We ran HSE06 hybrid DFT on Er substituting for In in Al₃InP₄ (P4̄3m) (ordered alloy) and found that its d_min(Er–P), q = 0 is 2.63 Å and its displacement of Er from the lattice site in charge state 0 is 0.02 Å.